PET-OMat-S (machine-learned potential) predicts that tetragonal LaPt₅P [P4/mmm] has a bulk modulus of 162 GPa.
PET-OMAD-S (machine-learned potential) gives orthorhombic Ti₃Ir [Cmcm] a bulk modulus of 157 GPa.